Zr$_8$N$_5$ in P-4m2 by DFT (r2SCAN) => Drude plasma energy 3.2 eV, root mean square electron velocity on the Fermi surface 0.41 ×10⁶ m/s, density of states at the Fermi level for both spins 0.34 per eV per atom, λ 0.40, electron–phonon transport coupling constant λ$_{tr}$ 0.46, phonon energy at which the cumulative transport electron-phonon coupling reaches half its total 24 meV
YRuSi in Pnma by DFT (r2SCAN) => Drude plasma energy 3.0 eV, root mean square electron velocity on the Fermi surface 0.27 ×10⁶ m/s, density of states at the Fermi level for both spins 0.80 per eV per atom, λ 0.56, electron–phonon transport coupling constant λ$_{tr}$ 0.56, phonon energy at which the cumulative transport electron-phonon coupling reaches half its total 18 meV
LaPd in Cmcm by DFT (r2SCAN) => Drude plasma energy 4.8 eV, root mean square electron velocity on the Fermi surface 0.57 ×10⁶ m/s, density of states at the Fermi level for both spins 0.69 per eV per atom, λ 0.46, electron–phonon transport coupling constant λ$_{tr}$ 0.46, phonon energy at which the cumulative transport electron-phonon coupling reaches half its total 8.3 meV
CaSc2Pd3 in P4/mmm by DFT (r2SCAN) => Drude plasma energy 5.6 eV, root mean square electron velocity on the Fermi surface 0.64 ×10⁶ m/s, density of states at the Fermi level for both spins 0.57 per eV per atom, λ 0.25, electron–phonon transport coupling constant λ$_{tr}$ 0.29, phonon energy at which the cumulative transport electron-phonon coupling reaches half its total 9.9 meV
SrRu$_2$Ge$_2$ in I4/mmm by DFT (r2SCAN) => Drude plasma energy 2.8 eV, root mean square electron velocity on the Fermi surface 0.40 ×10⁶ m/s, electron–phonon coupling-weighted log-average phonon energy ħω_log 16 meV, λ-weighted rms phonon frequency √⟨ω²⟩ 20 meV, electron-phonon coupling constant λ times mean square phonon energy 83 meV², phonon energy at which the cumulative electron-phonon coupling λ(ω) reaches half its total 15 meV
PtAg$_3$ in Pm-3m by DFT (r2SCAN) => Drude plasma energy 7.1 eV, root mean square electron velocity on the Fermi surface 1.01 ×10⁶ m/s, electron–phonon coupling-weighted log-average phonon energy ħω_log 12 meV, λ-weighted rms phonon frequency √⟨ω²⟩ 14 meV, electron-phonon coupling constant λ times mean square phonon energy 25 meV², phonon energy at which the cumulative electron-phonon coupling λ(ω) reaches half its total 13 meV
Sc$_3$RhGaAl$_2$Ge$_2$ in Amm2 by DFT (r2SCAN) => ħω_p,a 2.9 eV, ω$_p$ (E ∥ b) 2.7 eV, plasma energy along the c axis 2.6 eV
Ta$_2$VSe$_2$S$_4$ in R3m by DFT (PBEsol) => majority-spin plasma energy 1.8 eV, majority-spin electronic density of states N_↑(E$_F$) 0.33 per eV per atom, λ$_{ep}$ for majority-spin carriers 1.22, majority-spin transport electron-phonon coupling constant 1.36, spin-resolved plasma frequency (minority channel) 1.7 eV, density of states at the Fermi energy in the minority spin channel 0.28 per eV per atom
Nb$_4$CoP in P4/mcc by DFT (r2SCAN) => Drude plasma energy 2.4 eV, root mean square electron velocity on the Fermi surface 0.21 ×10⁶ m/s, density of states at the Fermi level for both spins 0.73 per eV per atom, λ 0.56, electron–phonon transport coupling constant λ$_{tr}$ 0.57, phonon energy at which the cumulative transport electron-phonon coupling reaches half its total 19 meV
PdPt$_2$Sn$_4$ in R-3m by PBEsol+SOC => Drude plasma energy 5.8 eV, root mean square electron velocity on the Fermi surface 0.92 ×10⁶ m/s, density of states at the Fermi level for both spins 0.32 per eV per atom, λ 0.37, electron–phonon transport coupling constant λ$_{tr}$ 0.36, phonon energy at which the cumulative transport electron-phonon coupling reaches half its total 8.6 meV
L12 YPd3 in Pm-3m by DFT (r2SCAN) => Drude plasma energy 4.7 eV, root mean square electron velocity on the Fermi surface 0.74 ×10⁶ m/s, density of states at the Fermi level for both spins 0.27 per eV per atom, λ 0.11, electron–phonon transport coupling constant λ$_{tr}$ 0.13, phonon energy at which the cumulative transport electron-phonon coupling reaches half its total 14 meV
IrAl$_4$Ge in I4$_1$/amd by DFT (r2SCAN) => ħω_p,a 5.0 eV, plasma energy along the c axis 5.0 eV